Computed values

| Compound | Space group | Method | Mean O NN distance [Å] | Mean S NN distance [Å] |
|---|---|---|---|---|
| Ag₄C₂S₃O₃ | Pm | DFT-r2SCAN | 1.239 | 1.792 |